We ran r2SCAN+rVV10 on trichloro(cyclopentadienyl)hafnium adsorbed on a full inhibitor layer of acetic acid (bound by AcOH + OH* → C2H3O2* + H2O; 6.7 per nm²) on amorphous HfO2 with 6.7 OH per nm² (1.19 nm² cell) (remark: not checked against measurements; one patch of a glass that a learned potential made) and found that its adsorption energy for molecular (undissociated) adsorption, negative if favourable is -1.13 eV.